MnCl2 (R-3m), on the lattice of CoCl2 by rVV10 → magnetic moment 1.67 μ_B/atom
CoIr2 (P-3m1), +3% biaxial strain in the (0001) plane, other dimensions held by DFT (PBE) → magnetic moment 0.57 μ_B/atom
SmS (Fm-3m), +2% uniaxial strain along [110] by SCAN → magnetic moment 2.94 μ_B/atom
BaSrCoNiO5 (Pmmm), at 2 GPa by DFT (PBE) → magnetic moment 0.48 μ_B/atom
Ce3InO (Pm-3m) by HSEsol → magnetic moment 0.67 μ_B/atom
TaCo (Pm-3m) by DFT (r2SCAN) (remark: not the ground state) → magnetic moment 0.92 μ_B/atom
CrFeO3 (R-3), +2.4% uniaxial strain along [0001] by WC → magnetic moment 0.40 μ_B/atom
CuGaCr4S8 (F-43m), +2% uniaxial strain along [111] by DFT (PBE) → magnetic moment 0.85 μ_B/atom